DFT results

Compound	Space group	System	Method	Remark	ΔE_sub [eV]
ScOsGe	No. 189	point defect As_Ge (next to 6 Os and 3 Sc), 1 out of 9	AM05	doubtful: it includes the strain energy of another functional's geometry	0.22